DFT results

Q: What does HSE06 on r2SCAN geometries (VASP) give for oxygen replacing phosphorus at the intrinsic stacking fault on the (111) plane in AlP (F-43m, cubic) (charge state +1, relative to its bulk site on the lower-energy side of the polar fault) (remark: not checked against measurements; uncertain by about 0.005 eV from the potential step across the fault)?
A: The site energy (0.4 Å from the fault's middle towards the anion face, in hexagonal stacking) is 0.002 eV and the site energy (2.8 Å from the fault's middle towards the cation face, in hexagonal stacking) is -0.041 eV.

Q: What does r2SCAN (VASP) give for ruthenium on a scandium site at a coherent twin boundary (CTB) on (111) in ScAl3 (Pm-3m, cubic) (reflection twin, referenced to its site in the bulk) (remark: not checked against measurements; the reference site may not be converged; a lower structure may be missing)?
A: The site energy (0.0 Å from the fault's middle, beside 12 Al) is -0.068 eV, the site energy (2.3 Å from the fault's middle, beside 12 Al) is -0.246 eV and the site energy (4.7 Å from the fault's middle, beside 12 Al) is 0.036 eV.

Task: estimate the r2SCAN (VASP) result for interstitial Na at the antiphase boundary on (110) in GaSb (F-43m) (charge +1, relative to its lowest site in the bulk) (remark: not checked against measurements).
Answer: site energy (1.1 Å from the fault's middle, beside 1 Ga and 3 Sb) 0.154 eV, site energy (1.1 Å from the fault's middle, beside 3 Ga and 1 Sb) 0.053 eV, site energy (3.2 Å from the fault's middle, beside 4 Ga and 6 Sb) -0.048 eV, site energy (3.3 Å from the fault's middle, beside 4 Sb) 0.428 eV, site energy (5.4 Å from the fault's middle, beside 4 Sb) 0.284 eV and site energy (5.4 Å from the fault's middle, beside 4 Ga) 0.013 eV

Task: estimate the HSE06 on r2SCAN geometries (VASP) result for interstitial Na at the coherent twin boundary on (111) in GaP (F-43m) (a rotation twin, charge +1, relative to its lowest site in the bulk on the polar fault's lower-energy side) (remark: not checked against measurements; uncertain by about 0.005 eV from the potential step across the fault).
Answer: site energy (0.1 Å from the fault's middle towards the anion face, beside 3 P and 3 Ga) -0.542 eV